Computed values

## a-SiO₂ with a surface OH coverage of 4.1 per nm², reaction O-H* + Hf(NMe2)4 → O-Hf(NMe2)3* + HNMe2 (Hf(NMe2)4 = tetrakis(dimethylamido)hafnium) at a full inhibitor layer of bis(dimethylamino)dimethylsilane (bound by SiMe2(NMe2)2 + H* → SiC4H12N* + C2H7N; 2.1 per nm²), less one molecule per cell,, 1.45 nm² cell
HSE06-D3(BJ)//r2SCAN+rVV10 results
remark: not checked against measurements; one patch of a glass that a learned potential made; the reference layer relaxed to a lower form; the slab has a lower form
ΔE, separated reactants → adsorbed products: -1.95 eV
overall reaction energy, separated reactants to separated products: -1.42 eV

## borophosphosilicate glass with three B and two P to 14 Si (modelled as Si28B6P4O75), reaction Si-O + H2 → Si-H + H-O of one molecule with one Si-O bond, at one 1.6 Å bond picked for a low transition state, with the attacked Si bonded to 4 O, and the leaving O to 2 Si at an angle of 149° to the bond
r2SCAN on r2SCAN+rVV10 geometries results
remark: barely checked against measurements; the glass is a bond-switching model; other bonds change too; probably about 0.2 eV too low, to judge by coupled cluster on molecules; a higher saddle may lie on the way
relative TS energy ΔETS (w.r.t. the gas-phase reactant and guest-free glass): 1.76 eV
barrier to reaction from the molecule's energetically most favourable state beside the bond: 1.55 eV

## amorphous HfO₂ with 6.7 F/nm², reaction Hf* + 4 F* → Hf vacancy + HfF4(g) at a top Hf atom (originally bonded to 5 F and 1 O), 1.19 nm² cell
RPBE//r2SCAN+rVV10 results
remark: not checked against measurements; one patch of a glass that a learned potential made; the surface is metastable, as it has a lower form
etch product desorption energy: 1.52 eV

## amorphous In-Ga-Zn-O (In:Ga:Zn = 2:2:1), In atom (bonded to 6 O at 2.06 to 2.45 Å) (the lower in coupling of 2 such), defect-free, quenched sample 6
r2SCAN meta-GGA results
remark: such values missed their lab check, which had only other elements; a learned potential made the glass
¹¹⁵In NQCC (C_Q): -197 MHz
quadrupole asymmetry parameter η: 0.75

## chlorine abstraction from adsorbed Al(Me-amd)Cl by the aluminum/rhodium-terminated (110) face of RhAl to leave Al(Me-amd) and Cl on the surface, Me-amd: N,N'-dimethylacetamidinate
rev-vdW-DF2 results
d(Al–Cl) at the transition state for the bond being cleaved: 2.77 Å
imaginary frequency of the transition state (magnitude, rigid slab): 61 cm^-1
net charge on the adsorbate at the saddle point (Bader partitioning): 0.38 e
zero-point energy correction to the forward activation energy: -0.04 eV

## bixbyite indium oxide, gallium atom occupying an indium lattice site, S6-symmetric In site, neutral, 1e20 defects/cm³, 300 K, relaxation-time approximation
HSE06 (partly with r2SCAN force constants) + T-matrix and Boltzmann transport results
remark: the same calculation in r2SCAN missed its lab check
50% accumulation frequency of the lattice thermal conductivity: 1.6 THz
MFP below which phonons contribute 50% of the lattice thermal conductivity: 120 nm

## amorphous Al2O3 with 7.2 OH per nm², reaction O-[C3H9Si]* + WCl5 → O-WCl4* + [C3H9Si]Cl at a full inhibitor layer of (dimethylamino)trimethylsilane (bound by SiMe3(NMe2) + H* → SiC3H9* + C2H7N; 2.7 per nm²), 1.11 nm² cell, gas at 10 Pa
transition-state theory on rev-vdW-DF2//r2SCAN+rVV10 results
remark: not checked against measurements; one patch of a glass that a learned potential made; the slab has a lower form; with estimated vibrations
log10 of the site-normalised net rate (s⁻¹) at 250 °C, parallel reactions not considered: -9.7
log10 of the site-normalised net rate (s⁻¹) at 400 °C, parallel reactions not considered: -7.9
log10 of the site-normalised net rate (s⁻¹) at 550 °C, parallel reactions not considered: -6.8

## ordered Sc₀.₁₂₅Al₀.₈₇₅N [#8], ruthenium atom occupying an aluminum lattice site, an ordered alloy, on the 2a site with 4 N neighbours at a mean 1.91 Å
r2SCAN with HSE06 band edges results
remark: less sure for a partly filled d or f shell; a charge may not be stable; an unsure finite-size correction; the host's gap may be too narrow
triple acceptor level (−2/−3) above Ev: 5.25 eV
triple acceptor level (−2/−3) below Ec: 0.10 eV

## Y-substituted Al₀.₇₅Sc₀.₂₅N in the layered hexagonal phase, kept flat, with Y at 8.33% cation-site occupancy, clamped to the wurtzite phase's (0001) plane at +2% biaxial strain, one quasi-random Al32Sc12Y4N48 cell
HSE06 on r2SCAN+rVV10 geometries results
remark: not checked against measurements
total energy relative to the wurtzite-structure film: 156.8 meV per formula unit

## monoclinic zirconia, aluminum atom occupying a zirconium lattice site, net spin 2 μB at charge +1 and 1 μB at charge 0
DD-r2SCAN results
remark: the same atoms are lower as another defect; such values missed their lab check
1D effective phonon energy ħΩ, charge +1, +1/0 CCD: 36 meV
lattice relaxation energy in charge state 0, starting from the relaxed structure of charge state +1: 1.27 eV
Huang–Rhys factor in charge state 0, starting from the geometry of charge state +1: 28
1D effective phonon energy ħΩ, charge 0, +1/0 CCD: 40 meV
emission linewidth at 0 K for electron capture by the +1 charge state: 0.57 eV

## gas-phase dissociative ionization e⁻ + CuCp(CO) → CuCp⁺ + CO + 2 e⁻
ωB97M-V//ωB97X-D3(BJ) results
remark: not checked against measurements
0 K thermochemical limit for the reaction: 9.28 eV

## TaI4 adsorbed on Al-terminated Al3Ta(110)
rev-vdW-DF2 results
ΔE_ZPE upon adsorption: 0.01 eV
sum of net atomic Bader charges over the adsorbate: -1.59 e
change in work function due to adsorption of one adsorbate per 1.4 nm²: 0.44 eV
wavenumber of the stiffest harmonic adsorbate mode: 142 cm^-1

## clean Co(0001), surface Co atom (bonded to 9 Co, and to 2 C of the adsorbate; 0.1 Å above the adsorbate-free surface's top heavy atom; one of 2 alike) beside intact adsorbed pyrrole, coverage 1.19 per nm²
r2SCAN+rVV10 results
shortest Co–Co bond length: 2.42 Å
d_max(Co–Co): 2.61 Å
Co–C bond length to the adsorbate: 2.08 Å

## amorphous In-Ga-Zn oxide (In:Ga:Zn = 1:1:2), O atom (bonded to 1 In and 2 Zn; 3.50 Å from the defect) at interstitial H (charge -1; as H on metal; nearest metals Zn at 1.7 Å, In at 2.0 Å, Zn at 2.5 Å, Ga at 3.1 Å and Zn at 3.1 Å)
HSE06 on r2SCAN geometries results
remark: such values missed their lab check; a learned potential made the glass; usually not the lowest form at this charge
C_Q (e²qQ/h) of ¹⁷O: 4.64 MHz

## isolated Rh adatom at an Bi-alloyed A-type step edge on Rh(111) (Bi in alternate edge sites)
transition-state theory on RPBE with PBEsol's prefactor results
remark: the same calculation in r2SCAN+rVV10 missed its lab check on barriers; the adatom is metastable, as it's lower once it enters or rearranges the surface; the added element's arrangement is assumed
per-path rate constant for hopping along the foot of the step at 25 °C: 1000 s⁻¹
per-path rate constant for hopping along the foot of the step at 100 °C: 85000 s⁻¹
per-path rate constant for hopping along the foot of the step at 250 °C: 1.3e+07 s⁻¹
per-path rate constant for hopping along the foot of the step at 400 °C: 2.2e+08 s⁻¹

## amorphous InGaZnO₄ generated with a cooling rate of 3 K/ps, O atom (bonded to 1 In, 1 Ga and 1 Zn at 1.83 to 2.10 Å), defect-free, quenched sample 8
r2SCAN with semicore states results
remark: such values missed their lab check; a learned potential made the glass
C_Q (e²qQ/h) of ¹⁷O: 5.46 MHz